Calculated properties

Within PBEsol against the same mixture relaxed again, AlPSZn in R3m, No. 160 (compare: mixture) is found to have an energy in PBEsol above the mixture of its competing phases of -7 meV per atom.
Ni6TiZn in P4/mmm, No. 123 (compare: mixture) was studied in PBEsol against the same mixture relaxed again, where its energy in PBEsol above the mixture of its competing phases equals -1 meV per atom.
Within PBEsol against the same mixture relaxed again, hexagonal tantalum diboride (compare: mixture) is found to have an energy in PBEsol above the mixture of its competing phases of 33 meV per atom.
Al2Ge2O7 in C2/c, No. 15 (compare: mixture) was studied in PBEsol against the same mixture relaxed again, where its energy in PBEsol above the mixture of its competing phases equals 46 meV per atom.
Hf2AlN MAX phase in P63/mmc (compare: mixture) was studied in PBEsol against the same mixture relaxed again, where its energy in PBEsol above the mixture of its competing phases equals 4 meV per atom.
Within PBEsol against the same mixture relaxed again, Ti4N5 in I4/m (compare: mixture) is found to have an energy in PBEsol above the mixture of its competing phases of 68 meV per atom.
Within PBEsol against the same mixture relaxed again, MgNb2O6 in Pbcn (compare: mixture) is found to have an energy in PBEsol above the mixture of its competing phases of -51 meV per atom.
C3Hf4Pd in R-3m, No. 166 (compare: mixture) was studied in PBEsol against the same mixture relaxed again, where its energy in PBEsol above the mixture of its competing phases equals 58 meV per atom.